DFT results

r2SCAN+rVV10 predicts that brookite TiO$_2$ with 4 Ti replaced by Ge in a cell of 8 formula units (space group P1, single quasi-random configuration, relaxed stress-free cell) (remark: not checked against measurements; the brookite cell's phonons weren't tested) has a mean bond length of Ge of 1.893 Å, an effective coordination number of Ge of 6, a mean bond length of Ti of 1.942 Å and an effective coordination number of Ti of 5.9.